DFT results

* Ba₂Cu₂O₃, film, in (100) orientation,, thickness ≈ 13 Å, indices referred to the ordered cell: HISS computed VBM–CBM gap 3.85 eV
* LaCuS₂(100) surface in Pnma, orthorhombic, film thickness 21.5 Å: r2SCAN meta-GGA computed VBM–CBM gap 1.87 eV